crystal  case  functional  remark  Ir 4f7/2 core-level binding energy (CLBE, Fermi-level reference, aligned to one measured peak) [eV]  Ir 4f7/2 CLS relative to the substrate component [eV]  Ir 4f7/2 XPS shift due to initial-state effects, measured from the substrate's own peak [eV]  core-hole screening contribution to the Ir 4f7/2 BE shift relative to the substrate signal [eV]
Ir(111), with a quarter layer of O in fcc hollows (2×2)  surface Ir atom (bonded to O and 9 Ir, and to O of the adsorbate; 1.1 Å below the adsorbate-free surface's top heavy atom; one of 2 alike) beside intact adsorbed HCHO, coverage 0.98 per nm²  r2SCAN ΔSCF on r2SCAN+rVV10 geometries  at best metastable, as a reacted form is lower  61.05  0.24  0.16  0.08